Calculations on the C–C complex (C_{Si}–C_{Si}) in β-Si₃N₄ [#176] (spin state with total moment 1 μB for defect charge +1 and 0 μB for defect charge 0, metastable form of the defect at charge +1) with HISS (remark: the pair isn't bound at some charges) yield a ΔQ (+1/0) of 1.15 amu^½ Å and a largest atomic displacement between the +1 and 0 charge states of 0.12 Å.
With DFT-HSE06, we obtain for the vacancy–C complex (v_{O}–C_{O}) in corundum (Al₂O₃) (spin state with total moment 0 μB for defect charge +2 and 1 μB for defect charge +1, metastable form of the defect at charge +2) a ΔQ (+2/+1) of 4.38 amu^½ Å and a largest atomic displacement between the +2 and +1 charge states of 0.74 Å.
Calculations on a missing Ga atom in GaP (total magnetic moment 1 μB for q = -2 and 0 μB for q = -3) with DFT-HSE06 yield a ΔQ (-2/-3) of 2.69 amu^½ Å and a largest atomic displacement between the -2 and -3 charge states of 0.23 Å.
Calculations on In on Hf's site near the interface of amorphous HfO2 on amorphous InGaZnO4 (1.5 Å into the amorphous HfO2 from interface 1, at a site bonded to 6 O) with DFT-HSE06 (remark: one site in one model; includes a wider rearrangement of the stack; involves a charge at which the stack's own anions bond to each other; not converged with the cell's size; this method missed its lab check; includes rebonding) yield a ΔQ (+1/-1) of 35.2 amu^½ Å.